Q: What does DFT-PBEsol give for the band of the antisymmetric C-H stretch of CH3 bonded to Si (6 modes per cell) at the reacting site before the step O-SiMe3* + SiH2Cl2 → O-SiH2Cl* + SiMe3Cl (earlier: SiMe3(NMe2) binds at O-H and loses NMe2 as HNMe2) on α-cristobalite SiO2(101) surface with 4.9 single silanol groups per nm² (simulation cell of 1.6 nm²)?
A: The average length of the stretching bonds is 1.104 Å.